DFT results

| compound | symmetry | functional | result |
|---|---|---|---|
| Al2Se3 | Cc | HSE06 | average distance from Se to its 2 nearest neighbors 2.394 angstrom |
| Cs2MgPbSe3S | Cm | HSE06 | average distance from Se to its 2 nearest neighbors 2.643 angstrom; average distance from S to its 2 nearest neighbors 2.511 angstrom |
| Ga4S4TeSe | Imm2 | r²SCAN | average distance from Se to its 2 nearest neighbors 2.358 angstrom |
| Ge2SeS2 | Cc | GGA-PBEsol | average distance from Se to its 2 nearest neighbors 2.379 angstrom |
| K4Pd2TeSe3 | Cm | r²SCAN | average distance from Se to its 2 nearest neighbors 2.514 angstrom; average distance from Te to its 2 nearest neighbors 2.626 angstrom |
| Sn2Se3S | C2 | r²SCAN | average distance from Se to its 2 nearest neighbors 2.544 angstrom; average distance from S to its 2 nearest neighbors 2.423 angstrom |
| Sb2N2TeSe | P-1 | rVV10 | average distance from Se to its 2 nearest neighbors 2.670 angstrom |